DFT results

Calculations on interstitial K at the 90° Shockley partial in cubic elemental silicon (Fd-3m) (Burgers vector 1/6⟨112⟩, line along ⟨110⟩, glide plane (111), core structure: glide set, with the double-period reconstruction, one defect per 15.4 Å of line) with DFT (r2SCAN) yield a d_NN(K), bulk, q = +1 of 2.59 Å and a Löwdin atomic charge on K in the bulk (q = +1) of 0.85 e.